Computed values

Calculations on HgZn2SeTe2 (space group Cm) (under +4.5% of biaxial strain in the (10-10) plane (on the ordered crystal's own axes)) with PBEsol yield a lattice constant a of 7.184 Å, a lattice constant b of 4.501 Å and a lattice constant c of 10.98 Å. With LAK, we obtain for the point defect In_Sn (next to 1 Au and 5 Cu) in AuCu3Sn4 (space group Cmce) (12.5% In) a density of states within about 0.4 eV of the Fermi level of 0.271 states/eV per atom.